When H2O* on Al-terminated D0₂₃ (tI16) ZrAl3(110) is calculated with detailed balance with unit sticking on rev-vdW-DF2 (remark: this method missed its lab check on binding energies), the log₁₀ of the desorption rate coefficient in s⁻¹ at 200 °C is 9.5, the log₁₀ of the desorption rate coefficient in s⁻¹ at 300 °C is 10.4 and the log₁₀ of the desorption rate coefficient in s⁻¹ at 400 °C is 11.0.